Calculated properties

Formula  System  Theory  Remark  Result
La,V-codoped polar orthorhombic HfO<sub>2</sub> (Pca2₁) with 3.12% La and 3.12% V on the cation sites  stress-free, one quasi-random Hf30LaVO64 cell, uniform polarization reversal with the polar and spacer layers swapping roles  r2SCAN+rVV10  not checked against measurements  energy difference between the reversed and initial states at fixed dopant positions -1.0 meV per formula unit; spontaneous polarisation along c, taken as half the switched charge 49.1 μC/cm²
polar orthorhombic (Pca21) Hf0.5Zr0.5O2 with Se on 1.56% of the anion sites  stress-free, one quasi-random Hf16Zr16O63Se cell, uniform polarization reversal with the polar and spacer layers swapping roles  r2SCAN+rVV10  not checked against measurements  energy difference between the reversed and initial states at fixed dopant positions 28.5 meV per formula unit; spontaneous polarisation along c, taken as half the switched charge 50.4 μC/cm²
polar Pca2₁ phase of HfO<sub>2</sub> with 6.25 cat.% La and compensating vacancies on 1.56% of O sites  (111) film at +3% biaxial strain, one quasi-random Hf30La2O63 cell, uniform polarization reversal through the tetragonal structure  DFT (PBEsol)  not checked against measurements; the tetragonal structure is no minimum here, so the path may pass by others  energy difference between the reversed and initial states at fixed dopant positions 29.9 meV per formula unit; spontaneous polarisation along c, taken as half the switched charge 37.0 μC/cm²
polar orthorhombic (Pca21) Hf0.5Zr0.5O2 with La on 6.25% of the cation sites and P on 6.25% of the cation sites  stress-free, one quasi-random Hf14Zr14La2P2O64 cell, uniform polarization reversal through the tetragonal structure  DFT-LDA  not checked against measurements; the polar phase is strongly distorted; a more distorted form of the stress-free polar phase is lower  energy difference between the reversed and initial states at fixed dopant positions -7.6 meV per formula unit; spontaneous polarisation along c, taken as half the switched charge 36.3 μC/cm²
Sr,Nb-codoped polar orthorhombic Hf<sub>0.5</sub>Zr<sub>0.5</sub>O<sub>2</sub> (Pca2₁) with 6.25% Sr and 12.5% Nb on the cation sites  stress-free, one quasi-random Hf13Zr13Nb4Sr2O64 cell, uniform polarization reversal with the polar and spacer layers swapping roles  DFT-LDA  not checked against measurements  energy difference between the reversed and initial states at fixed dopant positions 6.1 meV per formula unit; spontaneous polarisation along c, taken as half the switched charge 53.9 μC/cm²
La,Nb-codoped polar orthorhombic ZrO<sub>2</sub> (Pca2₁) with 6.25% La and 6.25% Nb on the cation sites  (001) film at +2% biaxial strain, one quasi-random Zr28La2Nb2O64 cell, uniform polarization reversal through the tetragonal structure  r2SCAN meta-GGA  not checked against measurements; the tetragonal structure is no minimum here, so the path may pass by others  energy difference between the reversed and initial states at fixed dopant positions -6.1 meV per formula unit; spontaneous polarisation along c, taken as half the switched charge 36.8 μC/cm²
Mg,Nb-codoped polar orthorhombic HfO<sub>2</sub> (Pca2₁) with 3.12% Mg and 6.25% Nb on the cation sites  stress-free, one quasi-random Hf29Nb2MgO64 cell, uniform polarization reversal with the polar and spacer layers swapping roles  DFT (PBEsol)  not checked against measurements  energy difference between the reversed and initial states at fixed dopant positions -1.7 meV per formula unit; spontaneous polarisation along c, taken as half the switched charge 54.4 μC/cm²
polar Pca2₁ phase of Hf<sub>0.75</sub>Zr<sub>0.25</sub>O<sub>2</sub> with 6.25 cat.% Sr and compensating vacancies on 3.12% of O sites  stress-free, one quasi-random Hf23Zr7Sr2O62 cell, uniform polarization reversal with the polar and spacer layers swapping roles  r2SCAN+rVV10  not checked against measurements  energy difference between the reversed and initial states at fixed dopant positions 56.6 meV per formula unit; spontaneous polarisation along c, taken as half the switched charge 45.9 μC/cm²
Hf<sub>0.5</sub>Zr<sub>0.5</sub>O<sub>2</sub> (polar orthorhombic, Pca2_1) with La on 6.25% of cation sites and O-site vacancies of which 1.56% of O sites are compensating and 3.12% uncompensated  stress-free, one quasi-random Hf15Zr15La2O61 cell, uniform polarization reversal with the polar and spacer layers swapping roles  DFT-LDA  not checked against measurements; an electronic state is unsure  energy difference between the reversed and initial states at fixed dopant positions 47.4 meV per formula unit; spontaneous polarisation along c, taken as half the switched charge 50.7 μC/cm²
Ba,W-codoped polar orthorhombic HfO<sub>2</sub> (Pca2₁) with 6.25% Ba and 6.25% W on the cation sites  stress-free, one quasi-random Hf28Ba2W2O64 cell, uniform polarization reversal with the polar and spacer layers swapping roles  DFT (PBEsol)  not checked against measurements  energy difference between the reversed and initial states at fixed dopant positions -9.3 meV per formula unit; spontaneous polarisation along c, taken as half the switched charge 51.4 μC/cm²
Si,Sn-codoped polar orthorhombic HfO<sub>2</sub> (Pca2₁) with 3.12% Si and 3.12% Sn on the cation sites  stress-free, one quasi-random Hf30SiSnO64 cell, uniform polarization reversal with the polar and spacer layers swapping roles  DFT-LDA  not checked against measurements  energy difference between the reversed and initial states at fixed dopant positions 1.5 meV per formula unit; spontaneous polarisation along c, taken as half the switched charge 51.3 μC/cm²
ZrO<sub>2</sub> in the polar orthorhombic Pca2_1 structure with S substituted on 1.56% of the anion sites  stress-free, Zr32O63S cell, uniform polarization reversal through the tetragonal structure  DFT (PBEsol)  not checked against measurements  energy difference between the reversed and initial states at fixed dopant positions 0.1 meV per formula unit; spontaneous polarisation along c, taken as half the switched charge 56.9 μC/cm²
polar orthorhombic (Pca21) ZrO2 with Y on 6.25% of the cation sites and W on 3.12% of the cation sites  stress-free, one quasi-random Zr29Y2WO64 cell, uniform polarization reversal through the tetragonal structure  DFT (PBEsol)  not checked against measurements  energy difference between the reversed and initial states at fixed dopant positions -5.2 meV per formula unit; spontaneous polarisation along c, taken as half the switched charge 53.2 μC/cm²
polar orthorhombic (Pca21) HfO<sub>2</sub> with Ce on 12.5% of the cation sites  (111) film at 0% biaxial strain, one quasi-random Hf28Ce4O64 cell, uniform polarization reversal with the polar and spacer layers swapping roles  r2SCAN+rVV10  not checked against measurements  energy difference between the reversed and initial states at fixed dopant positions 6.3 meV per formula unit; spontaneous polarisation along c, taken as half the switched charge 48.6 μC/cm²; out-of-plane spontaneous polarisation 28.3 μC/cm²
polar o-phase (Pca21) HfO<sub>2</sub> containing uncompensated O vacancies at a site concentration of 1.56%  (001) film at 0% biaxial strain, Hf32O63 cell, uniform polarization reversal with the polar and spacer layers swapping roles  DFT (PBEsol)  not checked against measurements  energy difference between the reversed and initial states at fixed dopant positions 7.7 meV per formula unit; spontaneous polarisation along c, taken as half the switched charge 54.9 μC/cm²